First-principles data

Q: What does r2SCAN shifted to the HSE06 gap give for BaZrO3 in R-3?
A: The onset of direct absorption at 1 per μm is 6.06 eV, the calculated onset above band gap is 0.18 eV, the onset of direct absorption at 10 per μm is 6.46 eV, the direct absorption at 589 nm is 0.00 per μm and the efficiency of an ideal solar cell 0.5 μm thick by direct absorption is 0.0 %.

Q: What does DFT (r2SCAN) give for NaCl-type HK?
A: The energy above hull is 0.0 meV/atom, the cohesive energy is 1.88 eV/atom and the density is 1.47 g/cm³.
As measured, it has a cohesive energy of 1.89 eV per atom and a density of 1.47 g/cm³ (B1).

Q: What does DFT (r2SCAN) give for Ca7Au3 in Pbca?
A: The electrons per atom (filled shells, Au 5d) is 9.9 and the band centre from the Fermi level (filled shells, Au 5d) is -4.89 eV.

Task: estimate the r2SCAN+rVV10 result for trigonal Cl6NaRbTe in P312, #149.
Answer: energy above hull 42 meV/atom, cohesive energy 2.81 eV/atom, density 2.58 g/cm³ and formation energy with spin-orbit coupling -1.430 eV/atom